Simulation summary

* VOF (vanadium(III) oxyfluoride) in Fdd2, No. 43: r²SCAN+U modulus of elasticity in shear 93 GPa, Young's modulus 239 GPa